silicon carbide (space group F-43m), substitutional Ga on the Si site at the (111) extrinsic stacking fault, charge state -1 | HSE06 on r²SCAN geometries (remark: not checked against measurements) | segregation energy (on the site nearest the fault plane, negative if bound, from the side of the polar fault on which the guest's energy is lower) 0.095 eV | segregation energy (on the lowest site near the fault, negative if bound, from the side of the polar fault on which the guest's energy is lower) -0.025 eV
ruthenium (space group Fm-3m), Sn solute atom at an Ru lattice site, coherent TB on (111), | RPBE on r²SCAN geometries (remark: not checked against measurements; the reference site may not be converged) | segregation energy (on the site nearest the fault plane, negative if bound) 0.386 eV | segregation energy (on the lowest site near the fault, negative if bound) -0.040 eV
copper (space group Fm-3m), iron on the copper sublattice at the γ_us configuration for (111) slip by 1/6[11-2] | RPBE on r²SCAN geometries (remark: not checked against measurements) | segregation energy (on the site nearest the fault plane, negative if bound) 0.020 eV
Co/Si-terminated CoSi(100) with one Co atom 0.1 Å below the surface replaced by Ag | r²SCAN+rVV10 on rescaled rev-vdW-DF2 geometries (remark: the same calculation in rev-vdW-DF2 missed its lab check on pure metals; the slab may have a lower magnetic state) | segregation energy (from the like site 4.3 Å deep, negative if this site is favored) -2.40 eV